DFT results

The (010) surface of Ti2HfCN2 in Immm (8.8 Å film) was studied in DFT-PBEsol, where its work function Φ equals 3.03 eV.
Within DFT (LDA), Sr₂CuO₂Br₂(100) in No. 139 (t_film = 4.0 Å) is found to have a work function Φ of 5.35 eV.